HSE06 run on KCuTe (P63/mmc) finished: calculated electronic band gap = 1.66 eV